Simulation summary

Crystal  Symmetry  System  Theory  Remark  Result
monoclinic HfO₂(001) film on an amorphous SiO₂ substrate  -  Hf atom (bonded to 6 O at 1.92 to 2.35 Å; 3.4 Å from the defect's centre; 1.2 Å into the monoclinic HfO2 from the interface) at an O vacancy (charge 0; 3.4 Å into the monoclinic HfO2 from the interface) in a stack  HSE06 ΔSCF  atoms' shifts narrowly missed their lab check; one small model of the interface; the frozen core made Hf's shifts 21% too large in test molecules  core-level Hf 4f binding-energy shift (relative to the mean line inside the monoclinic HfO2 without the defect) -0.25 eV
β-Si₃N₄  P6₃/m  O-on-N substitution next to a Hf-on-Si substitution, charge -3, on the N site with 3 Si at 1.73 to 1.74 Å, atom: Hf with 1 O at 1.99 Å and 3 N at 2.08 to 2.22 Å, part of the defect  PBEsol ΔSCF on r2SCAN geometries  such values missed their lab check, which had only other elements; the frozen core may make Hf's shifts 10 to 20% too large  core-level Hf 4f binding-energy shift (relative to Hf on Si's site at charge 0) -2.04 eV
orthorhombic Hf₀.₅Zr₀.₅O₂(100)/amorphous SiO₂ stack  -  Hf atom (bonded to 5 O at 1.98 to 2.34 Å and 1 H at 1.99 Å; bonded to the added H; 1.3 Å into the orthorhombic Hf0.5Zr0.5O2 from the interface) at an O vacancy with added 2 H (charge -2; 0.1 Å into the amorphous SiO2 from the interface) in a stack  r2SCAN ΔSCF on HSE06 geometries  atoms' shifts narrowly missed their lab check; one small model of the interface; the alloy is an ordered stand-in; the frozen core made Hf's shifts 21% too large in test molecules  core-level Hf 4f binding-energy shift (relative to the same atom without the defect) -1.20 eV